r²SCAN+U run on triclinic iron pyroborate (Fe2B2O5) (P1) finished: avg. Bader charge (Fe) = 1.51 e, avg. Bader charge (B) = 2.43 e, avg. Bader charge (O) = -1.57 e
r²SCAN run on tetragonal Sr2CaMg2 (P4/mbm) finished: E_form = -0.01 eV/atom
r²SCAN+rVV10 run on monoclinic Sn3WO6 (C2/c) finished: electron effective mass = 1.60 m₀
r²SCAN shifted to the HSE06 gap run on orthorhombic tin tungstate (SnWO4) (Pnna) finished: theoretical absorption onset relative to the band gap = 0.13 eV, direct absorption onset at α = 10 μm⁻¹ = 2.82 eV, direct absorption coefficient at 589 nm = 0.00 per μm, limiting efficiency of a 0.5-micrometre-thick solar cell based on the direct absorption spectrum = 14.0 %